Simulation summary

compound & system & method & remark & participation of the named motion in the band [%] \\
\hline
α-cristobalite SiO$_{2}$(101) with a single-silanol density of 4.9 nm⁻² & band of the rock of CH2 bonded to C and N (mixed with the rock of CH3 bonded to C; the 3rd highest in wavenumber of 3 such; 3 modes per cell) at the reacting site after the step O-H* + Hf(NEt2)4 → O-Hf(NEt2)3* + HNEt2, supercell cross-section 1.6 nm² & r2SCAN+rVV10 & the product may have lower forms & 46 \\